According to transition-state theory on rev-vdW-DF2//r2SCAN+rVV10, (dimethylamino)dimethyl(3,3,3-trifluoropropyl)silane adsorbed on methylated a-SiO$_2$ (SiOCH model) with 2.8 Si-CH$_3$ and 1.4 OH per nm² (surface cell area 1.45 nm²) (remark: not checked against measurements; one patch of a glass that a learned potential made; the slab may have a lower form) has an Arrhenius activation energy E$_a$,des for desorption of the intact molecule, T = 250 °C of 0.78 eV, a log10 of the rate coefficient for molecular desorption in s⁻¹ at 150 °C of 9.5, a log10 of the rate coefficient for molecular desorption in s⁻¹ at 250 °C of 11.3 and a log10 of the rate coefficient for molecular desorption in s⁻¹ at 350 °C of 12.5.
At the PBEsol ΔSCF on r2SCAN+rVV10 geometries level, a surface Si atom (bonded to 4 Ni and Si, and to O of the adsorbate; 0.1 Å above the adsorbate-free surface's top heavy atom) beside intact adsorbed COS on bare Pnma-NiSi(010) (shortest cell edge along b) (0.89 nm⁻² coverage) (remark: its lab check passed, but had no case like this; the thin slab distorts; the surface is metastable, as it has a lower form) shows a Si 2p3/2 BE (vs. E$_F$, one-point calibration to experiment) of 100.10 eV and a silicon 2p3/2 core-electron binding energy shift (ΔCEBE) from the same level in the substrate of 0.33 eV.
According to scalar-relativistic CCSD(T), a single gas-phase pair of neutral Mg and Al atoms (pair energy minus the sum of the isolated-atom energies, lowest state found) (remark: not checked against measurements) has an interatomic potential energy U(r) at r = 0.8 Å of 100.6 eV, an interatomic potential energy U(r) at r = 0.9 Å of 64.08 eV, an interatomic potential energy U(r) at r = 1 Å of 43.02 eV, an interatomic potential energy U(r) at r = 1.1 Å of 30.30 eV, an interatomic potential energy U(r) at r = 1.2 Å of 22.19 eV and an interatomic potential energy U(r) at r = 1.3 Å of 16.67 eV.
According to HSE, polar orthorhombic (Pca21) Hf0.5Zr0.5O2 with La on 6.25% of the cation sites, compensating vacancies on 1.56% of the O sites and uncompensated vacancies on 3.12% of the O sites (stress-free, one quasi-random Hf15Zr15La2O61 cell, single domain, axis 1 the long one and 3 along the polarization as counted from fluorite) (remark: not checked against measurements) has an e33 piezoelectric coefficient of -1.43 C/m2, an e31 piezoelectric coefficient of -1.64 C/m2, an e32 piezoelectric coefficient of -1.55 C/m2, an e15 piezoelectric coefficient of -0.35 C/m2 and an e24 piezoelectric coefficient of 0.47 C/m2.
At the r2SCAN with HSE06 band edges level, chlorine substituting for sulfur in hawleyite (cadmium sulfide) (chemical potentials referenced to the elemental phases) (remark: not checked against measurements) shows a formation energy with the Fermi level at midgap of -0.86 eV and a favoured charge state with the Fermi energy at the middle of the band gap of 1 e.
At the HSE level, S vacancy in freestanding monolayer 1T-ZrS$_2$ (remark: a carrier spreads over the cell; such sites, shapes and spins missed their lab check) shows a total spin magnetisation (q = +1) of 1 μB.
According to r2SCAN+rVV10 with PBEsol's Born charges and ε∞, rutile TiO2 ((001) film at +3% biaxial strain, space group I-4, the ideal rutile cell's axes a ≤ b, single domain at 0 K and fixed strain) (remark: this method missed its lab check; undoped rutile TiO2 comes out much too soft) has a large-signal ε$_r$ (E ⊥ film plane, ±1 MV/cm) of 211, an out-of-plane ΔP at 1 MV/cm of 18.61 μC/cm² and an out-of-plane W$_{st}$ at 1 MV/cm of 9.60 J/cm³.
At the PBEsol + defect scattering theory level, substitutional iridium in cubic Nb (niobium) (Im-3m) shows a Δρ$_0$/c in the dilute limit of 1.83 μΩ cm per at.%.